First-principles data

At the r2SCAN level, a substitutional Cd impurity at the Pb site (CdPb) in antiperovskite Ca3PbO (Pm-3m, No. 221) (site fraction 1/8) shows an a-axis length of 4.848 Å, an average distance from the dopant site to its 12 nearest neighbors of 3.426 Å and a relative change in volume per atom of 0.116 %. At the PBEsol level, a sheet of Br1 Cl5 Cr2 (remark: doubtful) shows a valence band maximum below the vacuum level of 6.29 eV. According to PBE, a (010) film of Ga1 Li2 (about 9 Å thick, with cadmium in place of the outermost lithium) has a work function Φ of 4.09 eV. At the HSE06@PBE level, the As1 Ga6 P5(100) surface (C2, No. 5) (17.6-Å-thick slab) shows a CBM depth below vacuum of 3.94 eV. At the HSE06 level, a sheet of Ni3 Te8 V1 (C2/m, No. 12) (1 monolayer) (remark: doubtful: the cells may be in different spin or electronic states, so their differences needn't come from the stated change) shows a magnetization M of 0.15 μB per atom. According to HSE06, the (100) surface plane of KGaF4 (potassium tetrafluorogallate) (I-4m2, No. 119) (11.2-Å-thick slab) has a CBM depth below vacuum of 2.98 eV. When the (111) surface of SrF2 (Fm-3m) is measured, the surface energy is 0.356 J/m² (single crystal, (111) face, cleavage). At the PBEsol+D3(BJ) level, the (111) surface of cubic SrF2 (Fm-3m) (13.3 Å film) shows a surface energy σ of 0.70 J/m^2. According to PET-OMAD-S (machine-learned potential), the La1 Ni1 Si1(110) surface (I4_1md, No. 109) (5.9-Å-thick slab) has a surface energy σ of 0.99 J/m^2.